When HfNb2 [Cmmm, #65] is calculated with DFT-PBEsol, the B0 is 146 GPa.
We ran DFT-PBEsol on MgAl2GeN4 [I-42m, #121] and found that its B0 is 180 GPa.